Cs₅AgO₂Te in P4/mmm, No. 123 was studied in GAM, where its shear modulus (Hill average) equals 5.96 GPa, its Young's modulus (Hill average) equals 15.84 GPa, its elastic constant C11 equals 26.04 GPa, its elastic constant C12 equals 7.85 GPa and its elastic constant C13 equals 11.78 GPa.

Within DFT (r2SCAN), SrCuCl₄ in I4/mcm, No. 140 (remark: not the ground state; doubtful) is found to have a hole mass (harmonic mean over directions) of 1.035 m_e.

Within SevenNet-l3i5 (machine-learned potential), BaSrAgAuO4 in P-1 is found to have a volume of 18 Å³ per atom.

LuPb in Cmcm, No. 63 was studied in hybrid DFT (HSE06), where its volume equals 28 Å³ per atom.